Q: What does r²SCAN give for TaCeBa₂O₆ [Fm3̄m]?
A: The E_f is -3.37 eV/atom.

Task: estimate the r²SCAN result for NaYSe2 [C2/m].
Answer: calculated band gap 1.44 eV

Task: estimate the r²SCAN result for Nowotny–Juza MgLiAs.
Answer: bulk modulus B0 51 GPa

Q: What does HSE give for Th₂BaO₂N₂ [R3̄m]?
A: The calculated minimum direct band gap is 2.88 eV.